Calculated properties

| Formula | Case | Method | Remark | Result |
|---|---|---|---|---|
| gas-phase reaction NbI2 → NbI + I | - | CCSD(T)//PBE0-D3(BJ) | not checked against measurements | BDE at 298 K 356.8 kJ/mol |
| the gas-phase reaction GaF(OH)2 → GaF(OH) + OH | - | r²SCAN-D4//PBE0-D3(BJ) | not checked against measurements | BDE at 298 K 402.6 kJ/mol |
| gas-phase reaction Sn(iPr)Cl3 → SnCl3 + iPr | - | ωB97M-V//PBE0-D3(BJ) | - | BDE at 298 K 261.0 kJ/mol; free energy change ΔG for the reaction at 298 K, 1 bar 204 kJ/mol; free energy change ΔG for the reaction at 500 K, 1 bar 164 kJ/mol; free energy change ΔG for the reaction at 700 K, 1 bar 125 kJ/mol |
| gas-phase reaction GeF4(SMe2) → GeF4 + Me2S | - | PBE0-D3(BJ) | not checked against measurements | BDE at 298 K 46.8 kJ/mol; ΔS_rxn at 298 K and 1 bar 146 J/(mol K) |
| gas-phase reaction Y(nPr)3 → Y(nPr)2 + nPr | - | PBE0-D3(BJ) | not checked against measurements | BDE at 298 K 263.6 kJ/mol; ΔS_rxn at 298 K and 1 bar 210 J/(mol K) |
| gas-phase reaction Pb(OH)4 → Pb(OH)3 + OH | - | ωB97M(2)//PBE0-D3(BJ) | not checked against measurements | BDE at 298 K 257.1 kJ/mol |
| gas-phase reaction Ni(CO)3(PMe3) → Ni(CO)3 + PMe3 | - | PBE0-D3(BJ) | this method missed its lab check | BDE at 298 K 140.5 kJ/mol; ΔS_rxn at 298 K and 1 bar 165 J/(mol K) |
| gas-phase reaction SiH3(NiPr2) → SiH2(NiPr2) + H | - | ωB97M-V//PBE0-D3(BJ) | - | BDE at 298 K 374.4 kJ/mol; free energy change ΔG for the reaction at 298 K, 1 bar 340 kJ/mol; free energy change ΔG for the reaction at 500 K, 1 bar 316 kJ/mol; free energy change ΔG for the reaction at 700 K, 1 bar 291 kJ/mol |
| the gas-phase reaction Cd(NEtMe)2 → Cd(NEtMe) + NEtMe | - | ωB97M(2)//PBE0-D3(BJ) | not checked against measurements | BDE at 298 K 236.1 kJ/mol |
| the gas-phase reaction TiH → Ti + H | - | CCSD(T)//PBE0-D3(BJ) | not checked against measurements; a ground state's spin is unsure; a large T1 diagnostic | BDE at 298 K 209.1 kJ/mol |
| gas-phase reaction La(Me-amd)3 → La(Me-amd)2 + Me-amd | Me-amd: N,N'-dimethylacetamidinato | r²SCAN-D4//PBE0-D3(BJ) | not checked against measurements | BDE at 298 K 419.2 kJ/mol |
| gas-phase reaction Pd(allyl)2 → Pd(allyl) + allyl | - | ωB97M(2)//PBE0-D3(BJ) | not checked against measurements | BDE at 298 K 321.7 kJ/mol |
| gas-phase reaction BHCl2 → BCl2 + H | - | ωB97M(2)//PBE0-D3(BJ) | not checked against measurements | BDE at 298 K 440.5 kJ/mol |
| gas-phase reaction Ta(NEt)Br3 → Ta(NEt)Br2 + Br | - | ωB97M(2)//PBE0-D3(BJ) | - | BDE at 298 K 412.8 kJ/mol |
| the gas-phase reaction Zr(CH2tBu)(NMe2)3 → Zr(NMe2)3 + CH2tBu | - | ωB97M-V//PBE0-D3(BJ) | not checked against measurements | BDE at 298 K 301.4 kJ/mol; free energy change ΔG for the reaction at 298 K, 1 bar 242 kJ/mol; free energy change ΔG for the reaction at 500 K, 1 bar 200 kJ/mol; free energy change ΔG for the reaction at 700 K, 1 bar 158 kJ/mol |
| the gas-phase reaction Rh(iPr-amd)(C2H4)2 → Rh(iPr-amd)(C2H4) + C2H4 | iPr-amd: N,N'-diisopropylacetamidinato | PBE0-D3(BJ) | not checked against measurements | BDE at 298 K 151.2 kJ/mol; ΔS_rxn at 298 K and 1 bar 185 J/(mol K) |
| the gas-phase reaction Ag(dmap) → Ag + dmap | dmap: 1-dimethylamino-2-propoxo | CCSD(T)//PBE0-D3(BJ) | not checked against measurements | BDE at 298 K 234.6 kJ/mol |
| gas-phase reaction AlF3 → AlF2 + F | - | ωB97M-V//PBE0-D3(BJ) | not checked against measurements | BDE at 298 K 644.4 kJ/mol; free energy change ΔG for the reaction at 298 K, 1 bar 601 kJ/mol; free energy change ΔG for the reaction at 500 K, 1 bar 571 kJ/mol; free energy change ΔG for the reaction at 700 K, 1 bar 541 kJ/mol |
| gas-phase reaction InH2(tBu) → InH2 + tBu | - | r²SCAN-D4//PBE0-D3(BJ) | not checked against measurements | BDE at 298 K 185.1 kJ/mol |
| gas-phase reaction Li(NEt2) → Li + NEt2 | - | CCSD(T)//PBE0-D3(BJ) | not checked against measurements | BDE at 298 K 254.6 kJ/mol |
| the gas-phase reaction Ti(C5Me5)(NMe2)3 → Ti(C5Me5)(NMe2)2 + NMe2 | - | ωB97M-V//PBE0-D3(BJ) | not checked against measurements | BDE at 298 K 252.4 kJ/mol; free energy change ΔG for the reaction at 298 K, 1 bar 187 kJ/mol; free energy change ΔG for the reaction at 500 K, 1 bar 144 kJ/mol; free energy change ΔG for the reaction at 700 K, 1 bar 103 kJ/mol |
| gas-phase reaction AlMeCl2(NH2Me) → AlMeCl2 + MeNH2 | - | PBE0-D3(BJ) | this method missed its lab check | BDE at 298 K 150.0 kJ/mol; ΔS_rxn at 298 K and 1 bar 157 J/(mol K) |
| gas-phase reaction BFCl2 → BCl2 + F | - | ωB97M(2)//PBE0-D3(BJ) | not checked against measurements | BDE at 298 K 689.0 kJ/mol |
| the gas-phase reaction Pd(iPr-amd)2 → Pd(iPr-amd) + iPr-amd | iPr-amd: N,N'-diisopropylacetamidinato | r²SCAN-D4//PBE0-D3(BJ) | not checked against measurements | BDE at 298 K 317.3 kJ/mol |